DFT results

Cmcm Pd3S(110) on Fm-3m TiN(100) by r2SCAN+rVV10 -> work of separation 1.95 J/m², shortest distance across 2.04 Å, contact potential 2.20 eV